Calculated properties

1. SiCl<sub>3</sub>OCH(CH<sub>2</sub>N(CH<sub>3</sub>)<sub>2</sub>)(CH<sub>3</sub>)* on NiSi(010), Ni/Si termination, axis setting b < a < c: detailed balance with unit sticking on optB88-vdW//rev-vdW-DF2 (remark: the same calculation in rev-vdW-DF2 missed its lab check on binding energies; the surface itself rearranges) log10 of the desorption rate constant in s⁻¹ (200 °C) 4.1, log10 of the desorption rate constant in s⁻¹ (300 °C) 6.6, log10 of the desorption rate constant in s⁻¹ (400 °C) 8.3